Computed values

We ran r2SCAN on InSnO3 (space group P-31m) and found that its calculated energy band gap is 1.44 eV. When AlFe₇N₂ (space group P4/mmm) is calculated with HSE06, the net spin moment is 1.75 Bohr magnetons per atom.